First-principles data

When the band of the C-H stretch of CH2 bonded to two C (the higher in wavenumber of 2 such; one mode per cell) at the reacting site after the step Ru(chd)(CO)3 → Ru(chd)(CO)2* + CO (chd = 1,3-cyclohexadiene) on hydroxylated α-cristobalite SiO<sub>2</sub>(101) (single silanols, 4.9 OH/nm²) (1.6 nm² surface cell) is calculated with r²SCAN+rVV10 (remark: the product may have lower forms), the mean length of the stretching bonds is 1.094 Å and the Cartesian force constant between the bond's two atoms (along the bond) is 29.5 eV/Å².